Calculations on B occupying an interstitial site at the coincidence-site-lattice (CSL) interface of tetragonal WSi2(110) and WC-structured TaN(0001) with Ta termination (A = 0.71 nm² per solute, coincidence lattice of 4:9 surface meshes, azimuthal rotation 0.2°, TaN strained by 3.1% and 2.3%) with DFT-r2SCAN (remark: not checked against measurements; an idealized interface, with no sites tried inside the TaN; the host has moments that may be an artifact; the conductor would break within itself first) yield a free-surface segregation energy from an interstitial site in bulk WSi2 (negative if bound) (solute on the WSi2 fracture surface) of -2.47 eV.